compound & symmetry & case & functional & result \\
\hline
monoclinic HfO2 & P21/c & Sc on Hf's site next to Ta on Hf's site, charge +1, spin 1/2, about C1 symmetry, nucleus: Hf with 7 O at 2.04 to 2.21 Å, 2.14 Å from the atom with the most spin & DD-PBE0 on HSE06 geometries & net unpaired spin inside the atomic Voronoi polyhedron -0.013 electrons \\
sapphire (Al$_2$O$_3$) & - & Ge–Hf complex (Ge$_\text{Al}$–Hf$_\text{Al}$), charge -1, spin 1/2, about C3 symmetry, nucleus: Hf with 6 O at 2.00 to 2.17 Å, part of the defect, 2.7 Å from the atom with the most spin & HSE & net unpaired spin inside the atomic Voronoi polyhedron 0.142 electrons; s-projected spin magnetization within the atom's PAW sphere 0.003 electrons; p-orbital spin population in the atom's PAW sphere 0.003 electrons; d-projected spin magnetization within the atom's PAW sphere 0.122 electrons \\
bixbyite Y$_2$O$_3$ & - & substitutional Si on the Y site, charge +2, spin 1/2, on the Y site with 6 O at a mean 2.28 Å, about C1 symmetry, nucleus: Y with 6 O at 2.19 to 2.43 Å, 2.31 Å from the atom with the most spin & PBEsol on HSE06 geometries & net unpaired spin inside the atomic Voronoi polyhedron -0.005 electrons \\
A-type La$_2$O$_3$ & - & N–Si complex (N$_\text{O}$–Si$_\text{La}$), charge +3, spin 1/2, on the O site with 4 La at a mean 2.39 Å, about C1 symmetry, nucleus: La with 7 O at 2.33 to 2.80 Å and 1 N at 3.01 Å, 3.01 Å from the atom with the most spin & HSE & net unpaired spin inside the atomic Voronoi polyhedron 0.002 electrons; f-projected spin magnetization within the atom's PAW sphere 0.001 electrons \\